Calculations on SiH3(NMe2) adsorbed on Si(111), with one F on each top Si atom (coverage 0.87 per nm², intact) with r²SCAN+rVV10 (remark: an idealized termination) yield a minimum nonbonded Si(ads)···F(surf) distance of 2.93 Å, a largest Δd(Si-H) on adsorption of 0.030 Å and a largest Δd(Si-N) on adsorption of -0.015 Å.